DFT results

Calculations on monoclinic Ti2NbIn2 (C2/m, No. 12) with r2SCAN+SOC yield a MCA constant of 0.14 MJ/m³ and a magnetocrystalline anisotropy energy of 0.042 meV per magnetic atom.

With r2SCAN+SOC, we obtain for tetragonal MnCu5Sn2 (P4/mmm, No. 123) a MCA constant of 0.091 MJ/m³ and a magnetocrystalline anisotropy energy of 0.065 meV per magnetic atom.

Calculations on tetragonal V4CrMn5 (P4/mmm, No. 123) with r2SCAN+SOC yield a MCA constant of 0.068 MJ/m³ and a magnetocrystalline anisotropy energy of 0.0058 meV per magnetic atom.

Calculations on tetragonal MnIr5Ga4 (P4/mmm, No. 123) with r2SCAN+SOC yield a MCA constant of 0.52 MJ/m³ and a magnetocrystalline anisotropy energy of 0.45 meV per magnetic atom.

Calculations on MnRhPd14 (Amm2) with r2SCAN+SOC yield a MCA constant of 0.21 MJ/m³ and a magnetocrystalline anisotropy energy of 0.16 meV per magnetic atom.

Calculations on orthorhombic TiPdP (Pnma, No. 62) with r2SCAN+SOC yield a MCA constant of 0.14 MJ/m³, a magnetocrystalline anisotropy energy of 0.037 meV per magnetic atom, a μ₀H_a of 1.6 T, a magnetic hardness parameter of 1.89 and a theoretical (BH)_max of 10 kJ/m³.

Calculations on rhombohedral Y3Co7Al2 (R-3m, No. 166) with r2SCAN+SOC yield a MCA constant of -0.047 MJ/m³ and a magnetocrystalline anisotropy energy of -0.0076 meV per magnetic atom.

Calculations on LaMnSi2 (Pnma) with r2SCAN+SOC yield a MCA constant of 0.11 MJ/m³ and a magnetocrystalline anisotropy energy of 0.053 meV per magnetic atom.